We ran r2SCAN on τ-manganese aluminum (-2.4% biaxial strain in the (110) plane, other dimensions held) and found that its average nearest-neighbor distance ⟨dNN⟩ is 2.586 Å, its minimum first-shell coordination distance d_min of Al is 2.586 Å and its distance from aluminum to the furthest atom in its first coordination sphere is 2.682 Å.
When Janus SnSSe (+3% uniaxial strain along [11-20], other dimensions held) is calculated with r2SCAN+D3(BJ), the average nearest-neighbor distance ⟨dNN⟩ is 2.617 Å, the minimum first-shell coordination distance d_min of Sn is 2.587 Å and the distance from tin to the furthest atom in its first coordination sphere is 2.710 Å.
We ran r2SCAN on Sr3PCl3 (Pm-3m, cubic) (on the lattice of Ca3PCl3) and found that its average nearest-neighbor distance ⟨dNN⟩ is 2.844 Å and its ⟨d⟩ from the Sr site to its 6 NNs is 2.844 Å.
We ran r2SCAN on NbTi3Sb2P2 (P3m1) (+3% uniaxial strain along [0001], other dimensions held) and found that its average nearest-neighbor distance ⟨dNN⟩ is 2.566 Å, its minimum first-shell coordination distance d_min of P is 2.445 Å and its distance from phosphorus to the furthest atom in its first coordination sphere is 2.494 Å.
We ran r2SCAN on Ta3ZrN4 (P-6m2, hexagonal) (on the lattice of Ta3NbN4) and found that its average nearest-neighbor distance ⟨dNN⟩ is 2.206 Å and its ⟨d⟩ from the Zr site to its 6 NNs is 2.294 Å.
When TaSi2C3 (P3m1, trigonal) (+2% uniaxial strain along [0001], other dimensions held) is calculated with r2SCAN, the average nearest-neighbor distance ⟨dNN⟩ is 1.944 Å, the minimum first-shell coordination distance d_min of C is 1.916 Å and the distance from carbon to the furthest atom in its first coordination sphere is 2.201 Å.
When half-Heusler titanium cobalt antimonide (F-43m, cubic) (-3% uniaxial strain along [110], other dimensions held) is calculated with r2SCAN, the average nearest-neighbor distance ⟨dNN⟩ is 2.485 Å, the minimum first-shell coordination distance d_min of Co is 2.477 Å and the distance from cobalt to the furthest atom in its first coordination sphere is 2.541 Å.
We ran PBEsol on MgNb2Si2 (P4/mbm, tetragonal) (on the lattice of MgMo2Si2) and found that its average nearest-neighbor distance ⟨dNN⟩ is 2.479 Å and its ⟨d⟩ from the Nb site to its 6 NNs is 2.553 Å.
We ran r2SCAN+D3(BJ) on ZrTeHBr (R3m, rhombohedral) (on the lattice of ZrTeHI) and found that its average nearest-neighbor distance ⟨dNN⟩ is 2.530 Å and its ⟨d⟩ from the Br site to its 6 NNs is 2.859 Å.
We ran r2SCAN on Zr2Cd (P63/mmc, hexagonal) (on the lattice of Zr2In) and found that its average nearest-neighbor distance ⟨dNN⟩ is 2.957 Å and its ⟨d⟩ from the Cd site to its 11 NNs is 3.142 Å.
When W2IrCo (I4/mmm, tetragonal) (on the lattice of W2IrRh) is calculated with r2SCAN, the average nearest-neighbor distance ⟨dNN⟩ is 2.750 Å and the ⟨d⟩ from the Co site to its 12 NNs is 2.753 Å.
When CrIn2SbO8 (Cmmm, orthorhombic) (on the lattice of MoIn2SbO8) is calculated with r2SCAN, the average nearest-neighbor distance ⟨dNN⟩ is 1.952 Å and the ⟨d⟩ from the Cr site to its 6 NNs is 1.919 Å.
When CN (Pnnm, orthorhombic) (+1% uniaxial strain along [010], other dimensions held) is calculated with HSE06, the average nearest-neighbor distance ⟨dNN⟩ is 1.424 Å, the minimum first-shell coordination distance d_min of C is 1.424 Å and the distance from carbon to the furthest atom in its first coordination sphere is 1.595 Å.
We ran r2SCAN on WTi2VC4 (Pmm2, orthorhombic) (on the lattice of WMo2VC4) and found that its average nearest-neighbor distance ⟨dNN⟩ is 2.131 Å and its ⟨d⟩ from the Ti site to its 6 NNs is 2.205 Å.
When fluorite-type cobalt disilicide (Fm-3m, cubic) (-3% uniaxial strain along [111], other dimensions held) is calculated with r2SCAN, the average nearest-neighbor distance ⟨dNN⟩ is 2.260 Å, the minimum first-shell coordination distance d_min of Si is 2.260 Å and the distance from silicon to the furthest atom in its first coordination sphere is 2.285 Å.
When Li2BaSnO4 (I-42m, tetragonal) (on the lattice of Li2BaGeO4) is calculated with r2SCAN, the average nearest-neighbor distance ⟨dNN⟩ is 2.048 Å and the ⟨d⟩ from the Sn site to its 4 NNs is 1.953 Å.
When HfZrPd2 (Pmmm, orthorhombic) (on the lattice of HfZrAu2) is calculated with PBEsol, the average nearest-neighbor distance ⟨dNN⟩ is 2.937 Å and the ⟨d⟩ from the Pd site to its 12 NNs is 2.988 Å.
When SnO2 (tin(IV) oxide) (Pmn21, orthorhombic) is calculated with PBEsol (remark: doubtful), the average nearest-neighbor distance ⟨dNN⟩ is 2.032 Å.
We ran r2SCAN on RbScSe2 (P-3m1) (on the lattice of KScSe2) and found that its average nearest-neighbor distance ⟨dNN⟩ is 2.873 Å and its ⟨d⟩ from the Rb site to its 6 NNs is 3.322 Å.
We ran r2SCAN on BaZrSi2O7 (C2) (on the lattice of SrZrSi2O7) and found that its average nearest-neighbor distance ⟨dNN⟩ is 1.733 Å and its ⟨d⟩ from the Ba site to its 4 NNs is 2.495 Å.
When TiPt2S3Se3 (P3m1, trigonal) (on the lattice of HfPt2S3Se3) is calculated with r2SCAN+D3(BJ), the average nearest-neighbor distance ⟨dNN⟩ is 2.474 Å and the ⟨d⟩ from the Ti site to its 6 NNs is 2.571 Å.
We ran r2SCAN on Ge2Si (P-3m1, trigonal) (+1.5% biaxial strain in the (0001) plane, other dimensions held) and found that its average nearest-neighbor distance ⟨dNN⟩ is 2.430 Å, its minimum first-shell coordination distance d_min of Ge is 2.415 Å and its distance from germanium to the furthest atom in its first coordination sphere is 2.461 Å.
When Sc2AlN3 (C2/m, monoclinic) (+2.25% shear strain between [010] and [100]) is calculated with HSE06, the average nearest-neighbor distance ⟨dNN⟩ is 2.104 Å, the minimum first-shell coordination distance d_min of Al is 2.062 Å and the distance from aluminum to the furthest atom in its first coordination sphere is 2.231 Å.
When AgBiOTe (P4/nmm, tetragonal) (+2.25% shear strain between [001] and [110]) is calculated with r2SCAN, the average nearest-neighbor distance ⟨dNN⟩ is 2.611 Å, the minimum first-shell coordination distance d_min of Ag is 2.870 Å and the distance from silver to the furthest atom in its first coordination sphere is 2.920 Å.
We ran rVV10 on KSnHI2 (P21/m) (on the lattice of KSnFI2) and found that its average nearest-neighbor distance ⟨dNN⟩ is 2.611 Å and its average distance from the H site to its first coordination shell is 1.883 Å.
When SrScIr4 (F-43m, cubic) (on the lattice of SrYIr4) is calculated with PBEsol, the average nearest-neighbor distance ⟨dNN⟩ is 2.822 Å and the ⟨d⟩ from the Sc site to its 16 NNs is 3.169 Å.
We ran r2SCAN on Be2HgZnSe4 (Cm, monoclinic) (+5.4% shear strain between [100] and [010]) and found that its average nearest-neighbor distance ⟨dNN⟩ is 2.309 Å, its minimum first-shell coordination distance d_min of Se is 2.194 Å and its distance from selenium to the furthest atom in its first coordination sphere is 2.622 Å.
When Y2InGe (Amm2, orthorhombic) (on the lattice of La2InGe) is calculated with r2SCAN, the average nearest-neighbor distance ⟨dNN⟩ is 3.078 Å and the ⟨d⟩ from the Y site to its 7 NNs is 3.335 Å.
We ran HSE06 on BaS3 (P-421m) (+1.5% biaxial strain in the (001) plane, other dimensions held) and found that its average nearest-neighbor distance ⟨dNN⟩ is 2.359 Å, its minimum first-shell coordination distance d_min of S is 2.061 Å and its distance from sulfur to the furthest atom in its first coordination sphere is 2.061 Å.
When In3AlP4 (R3m) (on the lattice of In3AlAs4) is calculated with r2SCAN, the average nearest-neighbor distance ⟨dNN⟩ is 2.562 Å and the ⟨d⟩ from the P site to its 4 NNs is 2.599 Å.
We ran HSE06 on ZnSe (zinc monoselenide) (R3m, rhombohedral) (+2% biaxial strain in the (0001) plane, other dimensions held) and found that its average nearest-neighbor distance ⟨dNN⟩ is 2.491 Å, its minimum first-shell coordination distance d_min of Se is 2.489 Å and its distance from selenium to the furthest atom in its first coordination sphere is 2.507 Å.
We ran HSE06 on AcRhH6 (R-3m, rhombohedral) (-3% biaxial strain in the (0001) plane, other dimensions held) and found that its average nearest-neighbor distance ⟨dNN⟩ is 1.753 Å, its minimum first-shell coordination distance d_min of Rh is 1.634 Å and its distance from rhodium to the furthest atom in its first coordination sphere is 1.634 Å.